Within HSE06 on r2SCAN geometries, an O atom (bonded to 1 In, 1 Ga and 1 Zn; 3.06 Å from the defect) at interstitial H (charge -1; as a hydroxyl; nearest metals Zn at 2.3 Å, Ga at 2.3 Å, In at 2.5 Å, Ga at 2.8 Å and In at 2.8 Å) in amorphous InGaZnO4 (cooled at 3 K/ps) (remark: such values missed their lab check; a learned potential made the glass; it may ionize in a larger cell; metals trap two of the electrons, and in HSE06 such forms are almost never as stable as charge +1) is found to have a quadrupole coupling C_Q of ¹⁷O of 5.64 MHz.